With r²SCAN+rVV10, we obtain for Cl6 Na1 Ru1 Tl2 in Fm-3m a mean Bader basin volume (Na) of 8.1 Å³, a mean Bader basin volume (Tl) of 31.3 Å³, a mean Bader basin volume (Ru) of 13.0 Å³ and a mean Bader basin volume (Cl) of 27.5 Å³. Calculations on a-Ni80Si20 (at.%) with DFT-r2SCAN (remark: a learned potential made the glass) yield a Young's modulus of 130.591 GPa. With DFT-r2SCAN, we obtain for Ca4 N4 Ta1 in P-1 an electrons per atom (filled shells, Ta 5d) of 2.9, a band centre from the valence band top (filled shells, Ta 5d) of -4.50 eV, an electrons per atom (filled shells, N 2p) of 4.6 and a band centre from the valence band top (filled shells, N 2p) of -3.64 eV. Calculations on MnIrP in Pnma with r²SCAN+SOC yield a magnetic anisotropy constant of 0.81 MJ/m³, a magnetic anisotropy energy of 0.21 meV per magnetic atom, a magnetic anisotropy field of 2.0 T, a magnetic hardness parameter of 1.00 and a bound on the energy product of 201 kJ/m³. With r²SCAN+rVV10, we obtain for the 197Au Mössbauer effect in Au1 La6 Te5 in C2/m a quadrupole splitting (Au) of -0.83 mm/s, a field gradient Vzz (Au) of -7.86 ×10²¹ V/m² and a field gradient's asymmetry (Au) of 0.07. Calculations on antisite Bi on the Ga sublattice (Bi_{Ga}) in Bi1 Ca2 Ga1 O6 in P21/c (equilibrated with the crystal's decomposition phases) with r²SCAN with HSE06 band edges (remark: further charges may be stable) yield a formation energy with Fermi level in mid gap of -0.77 eV. With r²SCAN+rVV10, we obtain for Bi3 Pt1 in Im-3 a field gradient Vzz (Pt) of -0.41 ×10²¹ V/m² and a field gradient's asymmetry (Pt) of 0.00. Calculations on the 189Os Mössbauer spectrum of UOs3 in Pm-3m with DFT-r2SCAN yield a quadrupole coupling (Os) of -8.91 mm/s, a field gradient Vzz (Os) of -12.5 ×10²¹ V/m² and a field gradient's asymmetry (Os) of 0.00. With DFT-r2SCAN, we obtain for Ba3Sc2HfO9 in P-3m1 a spin wave stiffness of 850 meV Å² and an exchange stiffness of 3.1 pJ/m. With r²SCAN+rVV10, we obtain for BaTe2 (barium ditelluride) in C2/m a formation energy of -1.4 eV/atom. With r²SCAN+rVV10 with HSE06 band edges, we obtain for a RbErO2(10-11) [R-3m]/CsPbCl3(110) [Pm-3m] heterostructure (remark: 4f levels left out; this method missed its lab check) a conduction offset (film less substrate) of 2.96 eV. With r²SCAN+U, we obtain for Fe1 O6 Sr2 Ti1 in P4/mmm a field gradient Vzz (Sr) of 0.29 ×10²¹ V/m², a field gradient's asymmetry (Sr) of 0.03, a quadrupole coupling size (Sr) of 2.11 MHz, a highest NQR line (Sr) of 0.351 MHz and a field gradient Vzz (Fe) of -4.00 ×10²¹ V/m². With DFT-r2SCAN, we obtain for Ba5 O11 Ru2 in C2/c (remark: The state that began with all its spins parallel has moments of quite other sizes, and lies 264 meV per spin above this order in r2SCAN, which is far more than in the model. So its spins don't follow the model, and none of these values can be relied on) a Curie Weiss temperature of -155 K. With r²SCAN+rVV10, we obtain for Au3 Li1 Te4 Ti1 in P-43m a field gradient Vzz (Au) of -8.85 ×10²¹ V/m², a field gradient's asymmetry (Au) of 0.00, a quadrupole coupling size (Au) of 117 MHz and a highest NQR line (Au) of 58.5 MHz. Calculations on P-3m1 HfSe2(0001) on Fm-3m PbSe(111) with r²SCAN+rVV10 with HSE06 band edges (remark: this method missed its lab check) yield a conduction offset (film less substrate) of -0.18 eV. With r²SCAN+rVV10 with HSE06 band edges, we obtain for substitutional Gd on the Hf site (Gd_{Hf}) in HfS2 (hafnium disulphide) in R-3m (remark: 4f levels left out) a transition level above valence band (0/-1) of 0.03 eV and a transition level below conduction band (0/-1) of 1.75 eV. With r²SCAN+SOC, we obtain for VS2 (vanadium disulfide) in P63mc a magnetic anisotropy constant of -0.38 MJ/m³ and a magnetic anisotropy energy of -0.13 meV per magnetic atom. With r²SCAN with HSE06 band edges, we obtain for substitutional W on the Sb site (W_{Sb}) in double perovskite Ba2ScSbO6 a transition level above valence band (+1/0) of 3.94 eV, a transition level below conduction band (+1/0) of 1.40 eV, a transition level above valence band (0/-1) of 4.33 eV, a transition level below conduction band (0/-1) of 1.01 eV, a transition level above valence band (-1/-2) of 4.71 eV and a transition level below conduction band (-1/-2) of 0.63 eV. With r²SCAN+U, we obtain for Co1 O14 S2 Te2 Y2 in P-1 (absolute temperature 300 K) a four phonon percent of heat carrying phonons scattering of 12 and a tunnelling percent of conductivity of 16. Calculations on Br8 Na2 Os1 Tl1 in P2/m with r²SCAN+rVV10 shifted to the HSE06 gap yield a refractive index at 589 nm of 1.99. With DFT-r2SCAN, we obtain for La2RuIrGe4 in Amm2 a field gradient Vzz (Ir) of -4.73 ×10²¹ V/m² and a field gradient's asymmetry (Ir) of 0.06. With DFT-r2SCAN, we obtain for Ir1 Mg1 O4 in Pnc2 a rms displacement at 298 K (O, a) of 0.068 Å, a rms displacement at 298 K (O, b) of 0.075 Å and a rms displacement at 298 K (O, c) of 0.071 Å. With DFT-r2SCAN, we obtain for Cs3Ag2Cl2F5 in I4/mmm a Curie Weiss temperature of 22 K. Calculations on Ba4 Pd1 Rh1 in C2/c with r²SCAN+rVV10 yield a nearest neighbours (Ba–Rh) of 2.82 Å and a nearest neighbours (Ba–Pd) of 3.08 Å.